WC gives trigonal CsK2I3 (space group P-3m1, No. 164) a formation energy per atom of -1.83 eV/atom. r²SCAN+SOC gives tetragonal ScAu2Sb (space group I4/mmm, No. 139) a formation energy per atom of -0.54 eV/atom. SCAN+rVV10 gives tetragonal BaAu2O2 (space group I4_1/amd, No. 141) a formation energy per atom of -1.35 eV/atom. PET-MAD-S 1.6 (machine-learned potential) gives RaSnCl6 (space group R-3) a formation energy per atom of -1.82 eV/atom. hybrid DFT (HSE06) predicts that orthorhombic Zr2Co2Ni (space group Immm, No. 71) (remark: doubtful: it relaxed to a cell whose proportions differ from the given one's by over 8%) has a formation energy per atom of -0.04 eV/atom. r²SCAN+rVV10+SOC gives Pb4AsSbBr2 (space group P2/m) a formation energy per atom of -0.46 eV/atom. MACE-MPA-0 (machine-learned potential) gives rhombohedral SnHfO3 (space group R3m, No. 160) (started as R3m) a formation energy per atom of -2.70 eV/atom. optB86b-vdW gives tetragonal zinc molybdate (space group I4_1/a, No. 88) (remark: doubtful: it includes the strain energy of another functional's geometry) a formation energy per atom of -1.91 eV/atom. Experimentally, ZnMoO4 (P-1) has a formation enthalpy of -1139.7 kJ/mol.